Computed values

Within GGA-PBEsol, BaAg₂HfS₄ (I222) is found to have a speed of sound (shear waves, polycrystal) of 1.519 km s⁻¹ and a θD^el of 176.4 K.

ReRhCoSi (F4̄3m) was studied in HISS, where its second-order elastic constant C44 equals 102.3 GPa, its largest on-site spin moment equals 2.177 μB, its Poisson's ratio from the Hill-averaged bulk and shear moduli equals 0.363, its longitudinal wave speed cL in a polycrystal equals 5.438 km s⁻¹, its speed of sound (shear waves, polycrystal) equals 2.525 km s⁻¹ and its θD^el equals 357.1 K.